Calculated properties

K3Bi2(PO4)3 (C2/c) | r2SCAN shifted to the HSE06 gap + SOC | n(0): 1.82 | electronic part of the relative permittivity (ε_el): 3.30 | refractive index n (λ = 589 nm): 1.85 | static electronic birefringence: 0.017 | birefringence (λ = 589 nm): 0.018 | V-number: 30
Cs2SeS4 (C2/m, No. 12) | r2SCAN+rVV10 | electron effective mass at 5° from the c axis: 0.36 m_e | m_e* at 5° from the (100) plane normal: 0.95 m_e | effective electron mass in the b direction: 1.4 m_e
KTlAg2I4 (I222) | r2SCAN+rVV10 | electric field gradient V_zz at Ag: -14.9 ×10²¹ V/m² | η_Q(Ag): 0.14 | electric field gradient V_zz at I: 30.9 ×10²¹ V/m² | η_Q(I): 0.43 | magnitude of C_Q(I): 514 MHz | highest nuclear quadrupole resonance frequency of iodine: 149 MHz
NbGe2 (Fddd) | DFT-r2SCAN | elastic modulus c11: 301 GPa | elastic modulus c12: 70.9 GPa | elastic modulus c13: 99.5 GPa | elastic modulus c22: 190 GPa | elastic modulus c23: 93.1 GPa | elastic modulus c33: 370 GPa